Simulation summary

BEEF-vdW predicts that SrPdH₂ (R3̄m) has an enthalpy of formation of -0.49 eV/atom.

rev-vdW-DF2 predicts that SrSnTeO₆ (P312) (remark: doubtful: it includes the strain energy of another functional's geometry) has an enthalpy of formation of -1.94 eV/atom.

PBEsol gives Hf₂GaB₆ (P6/mmm) an enthalpy of formation of -0.49 eV/atom.

r2SCAN+rVV10 predicts that Fe₂BiNbO₆ (R3) has an enthalpy of formation of -1.84 eV/atom.